DFT results

formula; method; shortest Si-W distance (adsorbate Si, surface W) [Å]; shortest H-W distance (adsorbate H, surface W) [Å]; length of the F–Si bond in the adsorbed state [Å]; max. Si-H bond length (adsorbate) [Å]
SiH₂F adsorbed on the W(110) surface; rev-vdW-DF2; 2.48; 1.83; 1.61; 1.78